DFT results

transition-state theory on r2SCAN+rVV10 predicts that one HCl molecule in amorphous-phase SiO₂ (bottleneck geometry for a single cell: centre to nearest atom of the empty glass 2.22 Å, ring composition 7 Si and 7 O, shortest guest–glass separation H···O 2.04 Å) (remark: not checked against measurements; a learned potential made the glass; uncertain by an order of magnitude or more; a real film may be far more permeable) has a log10 of the permeability in mol/(m s Pa) (that cell's, dilute gas, 200 °C) of -30.4, a log10 of the permeability in mol/(m s Pa) (that cell's, dilute gas, 400 °C) of -25.9 and a log10 of the permeability in mol/(m s Pa) (that cell's, dilute gas, 900 °C) of -21.3.